{"formula": "Cu3Au-type Mn3Ge", "case": "+0.8% equibiaxial strain in (111)", "xc": "GAM", "volume [Å³ per atom]": 15.1}
{"formula": "Cu4CoSn2S7", "sg": "C2", "xc": "r²SCAN", "remark": "not the ground state", "volume [Å³ per atom]": 19.6}